compound & symmetry & method & remark & LaBiO2I2–LaBiO2Br2 mixing energy (P4mm endmembers as reference) [meV per atom] \\
\hline
LaBiO2IBr & Imm2, orthorhombic & r2SCAN+rVV10 & doubtful: it includes the strain energy of another functional's geometry & 9.638 \\